DFT results

Q: What does DFT-HSE06 give for a neutral Ti vacancy in MgTiPt6 (P4/mmm) (32-atom cell)?
A: The density of states within about 0.4 eV of the Fermi level is 0.590 states/eV per atom.

Q: What does DFT-PBEsol give for manganese on the vanadium site in corundum-type V2O3 (6.25% Mn doping) (remark: doubtful)?
A: The density of states within about 0.4 eV of the Fermi level is 0.578 states/eV per atom, the spin polarisation near the Fermi level is 21.36 %, the net spin moment of the cell is 17.56 μB and the largest spin moment on one atom is 3.062 μB.

Q: What does DFT-PBEsol give for GaNb2C MAX phase?
A: The density of states within about 0.4 eV of the Fermi level is 0.392 states/eV per atom.

Task: estimate the HISS result for trigonal Sn4TaSe10 (P-3m1) (remark: doubtful: the cell's symmetry or starting geometry may have kept it from a lower structure).
Answer: density of states within about 0.4 eV of the Fermi level 0.168 states/eV per atom

Task: estimate the DFT-HSE06 result for Zr5Ga2Sb (Fmmm).
Answer: density of states within about 0.4 eV of the Fermi level 0.842 states/eV per atom

Task: estimate the DFT (LDA) result for a neutral Se vacancy (site 2 of 2) in Sc4BiAsSe2 (P2/m) (32-atom cell).
Answer: density of states within about 0.4 eV of the Fermi level 0.514 states/eV per atom

Q: What does HISS give for tin on the zirconium site in rhombohedral Zr3O (R-3c) (1-in-24 replacement)?
A: The density of states within about 0.4 eV of the Fermi level is 0.356 states/eV per atom.

Q: What does DFT-r2SCAN give for a neutral In-on-La antisite (14-fold site) in La10In3Sb3 (P-62m) (32-atom cell)?
A: The density of states within about 0.4 eV of the Fermi level is 1.000 states/eV per atom.

Q: What does DFT-PBEsol give for Au substituting for Pd in La2PdAgSb4 (P-4m2) (1 in 4)?
A: The density of states within about 0.4 eV of the Fermi level is 0.487 states/eV per atom.

Q: What does r2SCAN+rVV10 give for chlorine on the oxygen site (site 11 of 12) in monoclinic Al15Fe9O32 (C2/m) (1-in-32 replacement) (remark: not the ground state)?
A: The density of states within about 0.4 eV of the Fermi level is 0.166 states/eV per atom, the spin polarisation near the Fermi level is -100 %, the net spin moment of the cell is 36 μB and the largest spin moment on one atom is 3.614 μB.

Q: What does DFT-r2SCAN give for tetragonal GaAuMg2Sr (I4mm)?
A: The density of states within about 0.4 eV of the Fermi level is 0.556 states/eV per atom.

Task: estimate the DFT-PBEsol result for neutral krypton in an interstitial position in trigonal Al3Ir2 (P-3m1) (supercell size: 45 atoms).
Answer: density of states within about 0.4 eV of the Fermi level 0.379 states/eV per atom

Task: estimate the DFT-HSE06 result for monoclinic Al7Cu2Ca3 (C2/m).
Answer: density of states within about 0.4 eV of the Fermi level 0.319 states/eV per atom

Q: What does DFT-r2SCAN give for monoclinic NiPd3SiGe3 (Pm)?
A: The density of states within about 0.4 eV of the Fermi level is 0.297 states/eV per atom and the energy of mixing from Pd3NiGe4 and Pd3NiSi4 in the Pm structure is 3.309 meV/atom.

Q: What does DFT-r2SCAN give for ZrPt8 (C2/m)?
A: The density of states within about 0.4 eV of the Fermi level is 0.814 states/eV per atom.

Q: What does optB88-vdW give for neutral antisite rhodium on the zirconium sublattice in cubic NiRhZrMg (F-43m) (supercell size: 32 atoms)?
A: The density of states within about 0.4 eV of the Fermi level is 0.686 states/eV per atom.

Task: estimate the DFT-PBEsol result for a neutral In-on-Au antisite (next to 5 Au, 4 In and 1 Sn) in Au6In2Sn (C2/m) (27-atom cell).
Answer: density of states within about 0.4 eV of the Fermi level 0.337 states/eV per atom

Task: estimate the DFT-PBEsol result for copper on the gold site (5-fold site) in orthorhombic Sn4Au3Sr2Ge (C222) (1-in-9 replacement).
Answer: density of states within about 0.4 eV of the Fermi level 0.343 states/eV per atom

Q: What does DFT-r2SCAN give for tin on the antimony site in hexagonal Sc4C2SbP (P-6m2) (1-in-4 replacement)?
A: The density of states within about 0.4 eV of the Fermi level is 0.207 states/eV per atom.

Task: estimate the optB86b-vdW result for hexagonal Cr3Zr2Si (P6_3/mmc).
Answer: density of states within about 0.4 eV of the Fermi level 0.917 states/eV per atom

Task: estimate the DFT-PBEsol result for arsenic on the nitrogen site in monoclinic AgZrHf2N (P2/m) (1-in-6 replacement).
Answer: density of states within about 0.4 eV of the Fermi level 0.572 states/eV per atom

Task: estimate the TM result for Ti2GaN (P63/mmc).
Answer: density of states within about 0.4 eV of the Fermi level 0.427 states/eV per atom

Q: What does HSEsol give for rhombohedral Ag6TeO8 (R-3)?
A: The density of states within about 0.4 eV of the Fermi level is 0.299 states/eV per atom.

Task: estimate the AM05 result for Zn substituting for Au (next to 3 Au and 4 In) in Au3In4Bi3 (P3m1) (1 in 9).
Answer: density of states within about 0.4 eV of the Fermi level 0.413 states/eV per atom